Calculated properties

| Formula | Space group | Theory | Density [g/cm³] | Mean distance to the nearest neighbour [Å] | Lattice constant a [Å] | Lattice constant b [Å] | Lattice constant c [Å] | Mean distance from the Cu site to its 12 nearest neighbours [Å] |
|---|---|---|---|---|---|---|---|---|
| VMoIrCu intermetallic | Pmmm | DFT (r2SCAN) | 12.36 | 2.634 | 3.667 | 3.783 | 3.901 | 2.676 |